{"formula": "Hg5O3", "sg": "C2, No. 5", "xc": "rev-vdW-DF2", "cell volume per atom [Å³/atom]": 19.0}